{"formula": "fluorinated (1̄11) facet of m-HfO₂ carrying 18.3 F per square nanometre", "case": "reaction Hf(C2H5)* + F* + Zn(C2H5)2(g) → Hf(C2H5)2* + ZnF(C2H5)(g) at a top Hf atom (originally bonded to 6 F; already out on the surface, 6.3 Å from its lattice site), in a rebuilt form of the surface, 1.31 nm² cell", "xc": "rev-vdW-DF2//r²SCAN+rVV10", "remark": "not checked against measurements; the surface has many rebuilt forms, and lower ones may exist; the surface is metastable, as it has a lower form", "energy of reaction for ligand uptake [eV]": 1.19}